Q: What does r2SCAN give for cubic LiNb$_3$O$_3$ (Pm-3m)?
A: The formation energy per atom is -1.9 eV/atom.

Q: What does HSE06 give for UO2Br2 (Pnma)?
A: The calculated bandgap energy is 2.6 eV.

Q: What does HSE06 give for tetragonal Zn$_2$SiSe$_4$ (I-4)?
A: The calculated bandgap energy is 2.8 eV.

Q: What does r2SCAN give for monoclinic Dy$_3$Ni$_{19}$B$_{10}$ (C2/m)?
A: The formation energy per atom is -0.4 eV/atom.